Calculated properties

Within binary-encounter-Bethe (BEB) theory on Hartree-Fock orbitals with an ωB97M-V threshold, gaseous MgCp(NCO) (name: (cyclopentadienyl)(isocyanato)magnesium) (remark: not checked against measurements) is found to have a Maxwellian-averaged ionization rate coefficient at an electron temperature of 2 eV of 5e-16 m³/s, a Maxwellian-averaged ionization rate coefficient at an electron temperature of 3 eV of 3.7e-15 m³/s, a Maxwellian-averaged ionization rate coefficient at an electron temperature of 5 eV of 2.2e-14 m³/s and a Maxwellian-averaged ionization rate coefficient at an electron temperature of 10 eV of 1.1e-13 m³/s.
gaseous Al(SiH3)3 (name: tris(silyl)aluminium) was studied in binary-encounter-Bethe (BEB) theory on Hartree-Fock orbitals with an ωB97M-V threshold (remark: not checked against measurements), where its Maxwellian-averaged ionization rate coefficient at an electron temperature of 2 eV equals 7.9e-16 m³/s, its Maxwellian-averaged ionization rate coefficient at an electron temperature of 3 eV equals 5.6e-15 m³/s, its Maxwellian-averaged ionization rate coefficient at an electron temperature of 5 eV equals 3.2e-14 m³/s and its Maxwellian-averaged ionization rate coefficient at an electron temperature of 10 eV equals 1.5e-13 m³/s.
gaseous SbI3 (name: antimony triiodide) was studied in binary-encounter-Bethe (BEB) theory on Hartree-Fock orbitals with an ωB97M-V threshold (remark: not checked against measurements), where its Maxwellian-averaged ionization rate coefficient at an electron temperature of 2 eV equals 1.1e-15 m³/s, its Maxwellian-averaged ionization rate coefficient at an electron temperature of 3 eV equals 7.8e-15 m³/s, its Maxwellian-averaged ionization rate coefficient at an electron temperature of 5 eV equals 4.3e-14 m³/s and its Maxwellian-averaged ionization rate coefficient at an electron temperature of 10 eV equals 1.8e-13 m³/s.
Within binary-encounter-Bethe (BEB) theory on Hartree-Fock orbitals with an ωB97M-V threshold, gaseous InCl3(AsH3) (name: (arsine)trichloroindium) (remark: not checked against measurements) is found to have a Maxwellian-averaged ionization rate coefficient at an electron temperature of 2 eV of 2.9e-16 m³/s, a Maxwellian-averaged ionization rate coefficient at an electron temperature of 3 eV of 3e-15 m³/s, a Maxwellian-averaged ionization rate coefficient at an electron temperature of 5 eV of 2.2e-14 m³/s and a Maxwellian-averaged ionization rate coefficient at an electron temperature of 10 eV of 1.2e-13 m³/s.
Within binary-encounter-Bethe (BEB) theory on Hartree-Fock orbitals with an ωB97M-V threshold, gaseous SiH3(OMe) (name: methoxysilane) (remark: not checked against measurements) is found to have a Maxwellian-averaged ionization rate coefficient at an electron temperature of 2 eV of 1.1e-16 m³/s, a Maxwellian-averaged ionization rate coefficient at an electron temperature of 3 eV of 1.1e-15 m³/s, a Maxwellian-averaged ionization rate coefficient at an electron temperature of 5 eV of 8.7e-15 m³/s and a Maxwellian-averaged ionization rate coefficient at an electron temperature of 10 eV of 5.1e-14 m³/s.
gaseous Cu(NH3) (name: amminecopper) was studied in binary-encounter-Bethe (BEB) theory on Hartree-Fock orbitals with an ωB97M-V threshold (remark: not checked against measurements; Hartree-Fock's electronic state may differ from DFT's), where its Maxwellian-averaged ionization rate coefficient at an electron temperature of 2 eV equals 2.1e-15 m³/s, its Maxwellian-averaged ionization rate coefficient at an electron temperature of 3 eV equals 7.2e-15 m³/s, its Maxwellian-averaged ionization rate coefficient at an electron temperature of 5 eV equals 2.3e-14 m³/s and its Maxwellian-averaged ionization rate coefficient at an electron temperature of 10 eV equals 7e-14 m³/s.